Computed values

ordered AgInTe₁.₇₅Se₀.₂₅ (P1) / DFT-r2SCAN / calculated density 5.777 g/cm³ / nearest-neighbor distance averaged over all atoms 2.736 angstrom / unit cell dimension a 7.472 angstrom / cell parameter along the b axis 7.855 angstrom / lattice parameter c 9.123 angstrom / mean nearest-neighbour (NN) distance of tellurium for a coordination number of 4 2.813 angstrom
FeBaSi₃, (100)-oriented film, ≈8-Å-thick layer, indices in the ordered crystal's lattice basis / DFT-r2SCAN / net spin moment 0.46 μ_B/atom
Ni3AuC (Pm-3m) / DFT-PBEsol / average DOS within approximately ±0.4 eV of the Fermi level 0.892 states/eV per atom / DOS spin polarization near EF -4.09 % / largest local magnetic moment (spin contribution) 0.076 μB
TiS3 (P21/m), Bi substituting for S (site 2 of 3), 1 in 24 / HSE06+D3(BJ) (remark: doubtful: it includes the strain energy of another functional's geometry) / substitutional energy 1.96 eV